1. amorphous HfO2 with 6.7 OH per nm², Ge atom (bonded to 4 Cl, and to 2 O of the surface) of intact adsorbed GeCl4, coverage 0.84 per nm²: r²SCAN ΔSCF on r²SCAN+rVV10 geometries (remark: its lab check passed, but had no case like this; one small patch, and a learned potential made the glass; a 3p hole stands in for the 3d one; at best metastable, as a reacted form is lower) Ge 3d5/2 binding energy (referenced to the vacuum level of the adsorbate-free surface, calibrated to one measured line) 36.50 eV